DFT results

diamond-cubic Ge, Sr substitutional, charge -2, Sr relaxed off the site, like an interstitial beside a vacancy by HSE06 (remark: its small supercell probably lowers the symmetry; from a small supercell, whose images affect the defect strongly) -> distance from Sr to Ge (the 3 nearest Ge among the neighbors of Sr and of its starting site) 2.92 Å, distance from Sr to Ge (the 4th nearest Ge among the neighbors of Sr and of its starting site) 2.97 Å, distance from Sr to Ge (the 5th nearest Ge among the neighbors of Sr and of its starting site) 3.26 Å